First-principles data

When Sr6WO6F6 in R-3, rhombohedral is calculated with HSE06, the calculated least direct gap is 5.11 eV and the calculated band gap with spin-orbit coupling is 5.01 eV.

As measured, Zn2TiO4 (cubic inverse spinel, Fd-3m) has an optical gap of 3.56 eV (direct Tauc plot, phase assigned within multiphase powder, diffuse reflectance Tauc plot). As measured, Zn2TiO4 (spinel, Fd-3m) has a density of 5.32 g/cm³ (X-ray density). We ran HSEsol on Zn2TiO4 in R-3, rhombohedral and found that its calculated least direct gap is 5.07 eV, its density is 4.26 g/cm³ and its energy above competing phases is 43 meV/atom.

When Ge2AsTe3Cl in R-3m, rhombohedral is calculated with r²SCAN+D4, the calculated least direct gap is 0.65 eV.

When ordered Cd0.5Zn0.5O in P3m1, trigonal is calculated with r2SCAN, the calculated least direct gap is 0.43 eV.

We ran HSE06 on CaMnO2 in R-3m, rhombohedral and found that its calculated least direct gap is 4.18 eV.

When MgC2 in P4_2/mnm, tetragonal is calculated with HSE06, the calculated least direct gap is 3.94 eV.

When Li2CoN in C2/m is calculated with HSE06, the calculated least direct gap is 0.83 eV.

We ran HSE06 on YBiS3 in Pnma, orthorhombic and found that its calculated least direct gap is 2.92 eV and its calculated band gap with spin-orbit coupling is 2.17 eV.

We ran HSE06 on Na6Mg3Ge4Se12 in P2, monoclinic and found that its calculated least direct gap is 3.02 eV and its calculated band gap with spin-orbit coupling is 2.90 eV.

We ran HSE06 on TlDySe2 in R-3m, rhombohedral (remark: 4f levels left out) and found that its calculated least direct gap is 2.53 eV and its calculated band gap with spin-orbit coupling is 1.61 eV.

We ran HSE06 on B5C6N5 in Cc and found that its calculated least direct gap is 1.10 eV.

When K3TlSnS4 in P-43n, cubic is calculated with HSE06, the calculated least direct gap is 3.24 eV and the calculated band gap with spin-orbit coupling is 3.03 eV.

When MgFeO2 in I4_1/amd, tetragonal is calculated with r2SCAN, the calculated least direct gap is 0.52 eV.

We ran HSE06 on InPa3O8 in R-3m and found that its calculated least direct gap is 1.54 eV.

We ran r²SCAN+rVV10 on W3TeF16 in P1, triclinic and found that its calculated least direct gap is 1.11 eV.

As measured, InPO4 (orthorhombic, Cmcm) has a band gap of 4.5 eV. When InPO4 in Imma, orthorhombic is calculated with HSE06, the calculated least direct gap is 5.23 eV and the calculated band gap with spin-orbit coupling is 5.15 eV.

We ran r²SCAN+rVV10 on ScGaHfSe4 in P21/m and found that its calculated least direct gap is 0.31 eV.

When CaAl2O4 in P2_1/m, monoclinic is calculated with HSE06, the calculated least direct gap is 6.89 eV.

In the lab, SiTe2 (CdI2 type, P-3m1) shows a density of 4.39 g/cm³ (pycnometry). When SiTe2 in P4_2/nmc, tetragonal is calculated with HSE06+D3, the calculated least direct gap is 0.77 eV and the density is 5.28 g/cm³.

We ran r²SCAN+U on TiVO4 in C222_1, orthorhombic and found that its calculated least direct gap is 0.14 eV.

When Cs6Tl2YTe4F23 in P2/m, monoclinic is calculated with HSE06, the calculated least direct gap is 3.14 eV.

We ran r²SCAN+rVV10 on Li4MgIn2GeTe2S6 in P2, monoclinic and found that its calculated least direct gap is 1.48 eV.

We ran HSE06 on irarsite (IrAsS) in P213 and found that its calculated least direct gap is 2.91 eV and its calculated band gap with spin-orbit coupling is 2.34 eV.

When Hf2SnO5 in Pca21 is calculated with HSE06, the calculated least direct gap is 3.29 eV and the calculated band gap with spin-orbit coupling is 3.06 eV.

We ran HSE06 on CaY2MgAl2Hf2O12 in I-42d, tetragonal and found that its calculated least direct gap is 6.62 eV.

When LaO(O3) in Pcca, orthorhombic is calculated with HSE06, the calculated least direct gap is 2.93 eV.

We ran r²SCAN+rVV10 on PbSn3Nb4O12F4 in P2/c, monoclinic and found that its calculated least direct gap is 2.01 eV.

We ran HSE06 on Zn3SeS2 in Imm2, orthorhombic and found that its calculated least direct gap is 2.92 eV and its calculated band gap with spin-orbit coupling is 2.87 eV.

When YAl4N5 in R3m, rhombohedral is calculated with HSE06, the calculated least direct gap is 3.94 eV and the calculated band gap with spin-orbit coupling is 3.48 eV.

When W5Mo4S30 in P3, trigonal is calculated with HSE06+D3, the calculated least direct gap is 2.28 eV, the calculated band gap with spin-orbit coupling is 2.17 eV, the density is 4.53 g/cm³ and the energy above competing phases is 51 meV/atom.

When Sc3InO6 in Ia-3 is calculated with HSE06, the calculated least direct gap is 4.80 eV, the calculated band gap with spin-orbit coupling is 4.70 eV, the density is 4.72 g/cm³ and the energy above competing phases is 20 meV/atom.

When MgBe4Se3S2 in Cmc2_1, orthorhombic is calculated with r²SCAN+rVV10, the calculated least direct gap is 3.87 eV.